Computed values

At the r2SCAN+rVV10 level, monoclinic Na7P5O16 [C2/c, monoclinic] shows a crystallographic density D_x of 2.42 g cm⁻³ and an E_coh of 4.93 eV atom⁻¹.
At the r2SCAN+rVV10 level, orthorhombic KH3TeO4 [Pna21, orthorhombic] shows a crystallographic density D_x of 3.24 g cm⁻³, an energy relative to competing phases of 29 meV atom⁻¹ and an E_coh of 3.70 eV atom⁻¹.
At the r2SCAN+rVV10 level, Lu4Ni2C4N [Pmm2] shows a crystallographic density D_x of 10.51 g cm⁻³, an energy relative to competing phases of 31 meV atom⁻¹, an E_coh of 6.58 eV atom⁻¹ and a Fermi-level density of states of 0.28 per eV per atom.
At the PBEsol level, orthorhombic RaBaCu4As4 [Cmmm, orthorhombic] shows a crystallographic density D_x of 7.45 g cm⁻³ and a Fermi-level density of states of 0.47 per eV per atom.
At the PBEsol level, NiAs-type NiBi shows a crystallographic density D_x of 11.79 g cm⁻³ and a Fermi-level density of states of 0.65 per eV per atom.
At the r2SCAN level, cubic Ti3AuO [Pm-3m, cubic] shows a crystallographic density D_x of 8.50 g cm⁻³, an energy relative to competing phases of -41 meV atom⁻¹, an E_coh of 5.48 eV atom⁻¹ and a Fermi-level density of states of 0.65 per eV per atom.
According to r2SCAN, Na2SeO4 [Fddd] has a crystallographic density D_x of 3.26 g cm⁻³, an energy relative to competing phases of -137 meV atom⁻¹ and an E_coh of 3.78 eV atom⁻¹. As measured, Na2SeO4 (Fddd) has a density of 3.213 g/cm³ (orthorhombic, 290.55 K).
According to r2SCAN, monoclinic Y2TcSi2 [C2/m, monoclinic] has a crystallographic density D_x of 5.47 g cm⁻³, an E_coh of 5.57 eV atom⁻¹ and a Fermi-level density of states of 0.464 per eV per atom.